gallium phosphide GaP by DFT-LDA => cell length a 5.396 angstrom, D_calc 4.257 g/cc, average nearest-neighbor distance ⟨dNN⟩ 2.337 angstrom [measured: a = 5.451 Å (cubic, 300 K), density 4138 kg/m³, or 4.138 g/cm³ (zincblende, 298 K)]
GePdPt3Si3 in Pm, monoclinic by DFT-LDA => cell length a 5.580 angstrom, unit-cell parameter b 3.589 angstrom, c 5.972 angstrom, D_calc 11.78 g/cc, average nearest-neighbor distance ⟨dNN⟩ 2.427 angstrom, interaxial angle β in the conventional cell 90.16 degrees
S2Se4Sn3, 2D sheet by GGA-PBEsol => cell length a 6.485 angstrom, unit-cell parameter b 11.23 angstrom, average nearest-neighbor distance ⟨dNN⟩ 2.630 angstrom, thickness excluding van der Waals radii 3.204 angstrom
Ge2HfO8Si in Imm2, orthorhombic, under 4 GPa by DFT-LDA => cell length a 6.172 angstrom, unit-cell parameter b 6.316 angstrom, c 5.820 angstrom, D_calc 7.024 g/cc, average nearest-neighbor distance ⟨dNN⟩ 1.827 angstrom, average nearest-neighbor distance at the 6-coordinate Hf site 2.009 angstrom